| formula | space group | method | atomic volume [Å^3/atom] |
|---|---|---|---|
| SbPSe | Immm | BEEF-vdW | 25.0 |
| Mg$_3$HgS$_4$ | P$\bar{4}$3m | PBEsol | 23.2 |